Computed values

| Formula | Symmetry | Method | Result |
|---|---|---|---|
| CsNaPbF6 | P312 | DFT-HSE06 | calculated smallest direct gap 5.794 eV |
| TiTaNbC3 | P4mm | DFT-PBEsol | density of states within about 0.4 eV of the Fermi level 0.312 states/eV per atom; shear modulus (Hill average) 216.5 GPa; Young's modulus (Hill average) 527.2 GPa; elastic constant C11 595.3 GPa; elastic constant C12 220.9 GPa; elastic constant C13 120.2 GPa |